Rh$_2$NiGa$_3$ [P4/mmm, tetragonal], Sn at the Ga position (14-fold site), 1/12 substitution
functional: MACE-MPA-0 (machine-learned potential)
ΔE$_{sub}$: 0.92 eV

Cu$_2$Al$_3$ [P-3m1, trigonal], Zr at the Al position (6-fold site), 1/27 substitution
functional: DFT-PBEsol
remark: doubtful
ΔE$_{sub}$: 0.97 eV

YHfB$_4$ [P-3m1, trigonal], Ti at the Hf position, 1/9 substitution
functional: hybrid DFT (HSE06)
remark: doubtful: it includes the strain energy of another functional's geometry
ΔE$_{sub}$: 0.24 eV

K$_3$H$_2$F [Immm, orthorhombic], Se at the F position, 1/5 substitution
functional: PBEsol+D3(BJ)
remark: doubtful: it includes the strain energy of another functional's geometry
ΔE$_{sub}$: 5.57 eV

MoPtNi$_4$ [F-43m, cubic], Cu at the Ni position, 1/16 substitution
functional: r2SCAN+rVV10
ΔE$_{sub}$: 0.33 eV

wurtzite InN [P63mc], P substituting for In, 1 in 24
functional: vdW-DF-cx
remark: doubtful: it includes the strain energy of another functional's geometry
ΔE$_{sub}$: -0.29 eV

Y2ScZn [P4mm], Ca substituting for Y (next to 1 Sc, 8 Y and 4 Zn), 1 in 16
functional: hybrid DFT (HSE06)
ΔE$_{sub}$: 0.45 eV

La8Rh5Ag [I-4], Zr substituting for La (next to 1 Ag and 2 Rh), 1 in 16
functional: DFT-PBEsol
remark: doubtful
ΔE$_{sub}$: 0.56 eV

MgIrPtZn [F-43m], Ag substituting for Pt, 1 in 8
functional: DFT (r2SCAN)
ΔE$_{sub}$: 1.23 eV

Ta$_4$Al$_3$ [P6/mmm, hexagonal], W at the Ta position (8-fold site), 1/16 substitution
functional: DFT (r2SCAN)
ΔE$_{sub}$: 0.50 eV

dicobalt boride [I4/mcm, tetragonal], P at the B position, 1/8 substitution
functional: DFT (LDA)
ΔE$_{sub}$: -0.18 eV

delafossite copper aluminum oxide [R-3m, rhombohedral], Rh at the Al position, 1/7 substitution
functional: DFT-PBEsol
ΔE$_{sub}$: 5.78 eV

Ir$_2$Si [Pnma, orthorhombic], Bi at the Ir position (site 1 of 2), 1/16 substitution
functional: DFT-PBEsol
ΔE$_{sub}$: 3.51 eV

Sc$_2$ZrGa$_2$ [P4/mbm, tetragonal], Sn at the Ga position, 1/12 substitution
functional: MS1
remark: doubtful: it includes the strain energy of another functional's geometry
ΔE$_{sub}$: -0.18 eV

Ca$_4$Bi$_2$Sb [I-42d, tetragonal], In at the Bi position, 1/8 substitution
functional: DFT (r2SCAN)
ΔE$_{sub}$: 0.66 eV

HfZr3NbN5 [Cm], C substituting for N (site 5 of 5), 1 in 15
functional: MACE-MPA-0 (machine-learned potential)
ΔE$_{sub}$: 1.02 eV

CN [Pnnm, orthorhombic], Ni at the N position, 1/24 substitution
functional: DFT-PBEsol
ΔE$_{sub}$: 4.30 eV

HgZn$_2$Te$_3$ [Pm, monoclinic], Al at the Zn position (site 4 of 4), 1/8 substitution
functional: hybrid DFT (HSE06)
remark: doubtful
ΔE$_{sub}$: 1.25 eV

Gd2S3 [Pnma], Se substituting for S (site 3 of 3), 1 in 24
functional: hybrid DFT (HSE06)
remark: doubtful: it includes the strain energy of another functional's geometry
ΔE$_{sub}$: 0.46 eV

PtSi4P4 [P1], Ge substituting for Si (site 4 of 4), 1 in 16
functional: hybrid DFT (HSE06)
remark: doubtful: the cell isn't fully relaxed
ΔE$_{sub}$: 0.39 eV

Al$_2$AsSb [R-3m, rhombohedral], Bi at the Sb position, 1/13 substitution
functional: DFT-PBEsol
ΔE$_{sub}$: 0.28 eV

MoSTe, W substituting for Mo (8-fold site) in a sheet, 1 in 12
functional: MACE-MPA-0 (machine-learned potential)
ΔE$_{sub}$: 0.43 eV

In$_3$Ga$_5$Se$_5$S$_3$ [P3m1, trigonal], As at the Se position (site 5 of 5), 1/15 substitution
functional: r2SCAN+D3(BJ)-ATM
ΔE$_{sub}$: 2.06 eV

Cu$_2$ZnSiSTe$_3$ [Cm, monoclinic], Hg at the Zn position, 1/4 substitution
functional: DFT (LDA)
remark: doubtful: it includes the strain energy of another functional's geometry
ΔE$_{sub}$: 0.64 eV